{"compound": "Dy2Mg2NiCuBi4", "space_group": "R3m", "system": "(10-17) surface, no spin", "method": "r²SCAN+rVV10", "surface energy [J/m2]": 1.0}
{"compound": "Co3Ni4ZnGa4", "space_group": "Pmma", "method": "r2SCAN meta-GGA", "shear modulus [GPa]": 56, "Young's modulus [GPa]": 151}
{"compound": "Ti2GaAl4Ge", "space_group": "No. 65", "system": "(011) slab", "method": "GGA-PBEsol", "surface energy [J/m2]": 1.5}
{"compound": "Ti3Os5Ge2", "space_group": "R-3m", "system": "(01-18) surface", "method": "r2SCAN meta-GGA", "remark": "may be polar", "surface energy [J/m2]": 3.0}
{"compound": "Nb2BC", "space_group": "No. 63", "method": "GGA-PBEsol", "magnetic moment [μB/atom]": 0.0}
{"compound": "Lu3Ag3Sb4", "space_group": "No. 186", "system": "spin-restricted", "method": "r2SCAN meta-GGA", "volume [Å³/atom]": 25}
{"compound": "HgP2", "space_group": "No. 194", "method": "QSGW", "theoretical band gap [eV]": 0.8}
{"compound": "BeHfTe", "space_group": "No. 164", "method": "r²SCAN+rVV10", "theoretical band gap [eV]": 0.0}
{"compound": "PtAuHg2", "space_group": "No. 139", "method": "r2SCAN meta-GGA", "formation energy [eV/atom]": 0.1}
{"compound": "Ta3Co8Ni", "space_group": "No. 123", "method": "r2SCAN meta-GGA", "formation energy [eV/atom]": -0.1}
{"compound": "Sr3VO4(AsO4)", "space_group": "R3", "method": "HSE06 hybrid DFT", "theoretical least direct gap [eV]": 5.67}
{"compound": "Ca3C18F2", "space_group": "Cm", "method": "r²SCAN+rVV10", "bulk modulus [GPa]": 141}
{"compound": "La6NbO12", "space_group": "No. 148", "method": "GGA-PBEsol", "bulk modulus [GPa]": 135}
{"compound": "Ho2MgGeO6", "space_group": "No. 29", "method": "HSE06 hybrid DFT", "remark": "4f levels left out", "theoretical band gap [eV]": 4.8}
{"compound": "Sr2Mg2As2S", "space_group": "No. 166", "method": "r²SCAN+rVV10", "magnetic moment [μB/atom]": 0.0}
{"compound": "Y3CuO6", "space_group": "No. 2", "method": "r2SCAN meta-GGA", "formation energy [eV/atom]": -3.1}